First-principles data

Formula	Case	Theory	Remark	Result
Si–N bond cleavage in the silicon nitride cluster model Si(NHSiH3)2F-NHSiH3 by HF with H3PO4 in aqueous solution	with 3 extra water molecules treated explicitly, 1 mol L⁻¹ preassembled etchant, via an associative pathway	ωB97M-V/SMD//B3LYP-D4	this method missed its lab check; no saddle was found, so a constrained structure stands in for it	electronic energy of TS1 (Si–F bond formation) relative to the isolated reactants -28.3 kJ mol⁻¹
aqueous SiF3-NHCH3 + HF + H3O⁺ reaction (Si–N cleavage, SiCN cluster model)	with 3 extra water molecules treated explicitly, 1 mol L⁻¹ preassembled etchant, via an associative pathway	ωB97M-V/SMD//B3LYP-D4	this method missed its lab check; no saddle was found, so a constrained structure stands in for it	electronic energy of TS1 (Si–O bond formation) relative to the isolated reactants -22.5 kJ mol⁻¹; relative electronic energy of TS2 (Si-F forming and H transfer) vs. separated reactants -93.7 kJ mol⁻¹
peracetic acid oxidation of the Ge–Ge bond of the Ge model cluster Ge(GeH3)(OH)2–GeH3 in water	3 more waters included explicitly, 1 mol dm⁻³ etchant, oxidation proceeds stepwise	ωB97M-V/SMD//B3LYP-D4	this method missed its lab check	electronic energy of the first saddle point (Ge–O bond making with H transfer) relative to the separated-reactant asymptote 9.4 kJ mol⁻¹; electronic energy change on forming the intermediate adduct from the isolated reactants -36.3 kJ mol⁻¹
the aqueous oxidation of the Si-Si bond of Si(SiH3)3-SiH3 (a cluster model of silicon) by H2O2 with F⁻	3 further explicit waters, etchant at 1 mol/L, its parts already together, multistep oxidation	ωB97M-V/SMD//B3LYP-D4	this method missed its lab check; no saddle was found, so a constrained structure stands in for it	electronic energy of the first transition state relative to the separated reactants (Si-F forms and Si-Si breaks) 9.7 kJ/mol
splitting of the Ge-Ge bond by aqueous F⁻ in the GeH2(GeH3)-GeH3 cluster representing germanium	direct mechanism with no adduct intermediate, 2 additional explicit waters, etchant concentration 1 mol/L	ωB97M-V/SMD//B3LYP-D4	this method missed its lab check; no saddle was found, so a constrained structure stands in for it	electronic energy of the first transition state relative to the separated reactants (Ge-F forms and Ge-Ge breaks) 77.9 kJ/mol; second-transition-state electronic energy ΔE measured from the isolated reactants (Ge–O bond making) 80.5 kJ mol⁻¹
H3PO4-assisted hydrolysis of the Si-Br bond of Si(SiH3)3-Br (cluster model of halogen-etched Si) in water	3 added explicit waters, c(etchant) = 1 mol/L, along the associative path	ωB97M-V/SMD//B3LYP-D4	this method missed its lab check; no saddle was found, so a constrained structure stands in for it	electronic energy of TS1 (Si–O bond formation) relative to the isolated reactants -30.6 kJ mol⁻¹
aqueous GeH2F-SiH3 + HF2⁻ reaction (Ge–Si cleavage, SiGe cluster model)	3 added explicit waters, c(etchant) = 1 mol/L, along the associative path	ωB97M-V/SMD//B3LYP-D4	this method missed its lab check; no saddle was found, so a constrained structure stands in for it	electronic energy of the first saddle point (Ge–F bond making with H transfer) relative to the separated-reactant asymptote -19.2 kJ mol⁻¹; electronic energy ΔE of the second TS (rupture of the Ge–Si bond) measured from the separated reactants 105.0 kJ mol⁻¹
GeH2(OH)-GeH3 as a germanium cluster model, Ge-Ge bond oxidized by H2O2(aq) with HCl(aq)	extra explicit H2O: 3, etchant: 1 M and preassociated, oxidation: multistep	ωB97M-V/SMD//B3LYP-D4	this method missed its lab check; no saddle was found, so a constrained structure stands in for it	electronic energy of TS1 (Ge–O bond formation) relative to the isolated reactants -23.2 kJ mol⁻¹
Si–Sb bond breaking in the Sb-doped Si model cluster SiF3–SbH2 by OH⁻ in water	3 added explicit waters, c(etchant) = 1 mol/L, along the associative path	ωB97M-V/SMD//B3LYP-D4	this method missed its lab check; no saddle was found, so a constrained structure stands in for it	electronic energy of the first saddle point (Si–O bond making with H transfer) relative to the separated-reactant asymptote -20.9 kJ mol⁻¹
the aqueous cleavage of the Si-Si bond of Si(OSiH3)(SiH3)(OH)-SiH3 (a cluster model of silicon with oxygen) by F⁻	3 further explicit waters, etchant at 1 mol/L, associative path	ωB97M-V/SMD//B3LYP-D4	this method missed its lab check; no saddle was found, so a constrained structure stands in for it	electronic energy of TS1 (Si–F bond formation) relative to the isolated reactants -57.6 kJ mol⁻¹